* ZnInGaO4 (R3m), Er on In's site, ordered model, neutral, 1e20 defects/cm³: PBEsol (partly with r²SCAN force constants) + T-matrix and Boltzmann transport (remark: the same calculation in r2SCAN missed its lab check; the real, disordered material conducts heat much less well) ⟨τph-def⁻¹⟩ at 2 THz (IFC perturbation only) 0.90 ns⁻¹, ⟨τph-def⁻¹⟩ at 3 THz (IFC perturbation only) 9.3 ns⁻¹